Calculated properties

Formula  Space group  Functional  Main component Vzz of the EFG tensor at Mn [×10²¹ V/m²]  ηQ(Mn)  Absolute value of the nuclear quadrupole coupling constant of manganese [MHz]  Highest nuclear quadrupole resonance frequency of manganese [MHz]  Main component Vzz of the EFG tensor at Ni [×10²¹ V/m²]  ηQ(Ni)
La2MnNiSi4  Amm2, #38  DFT-r2SCAN  -1.02  0.42  8.13  2.36  -0.19  0.92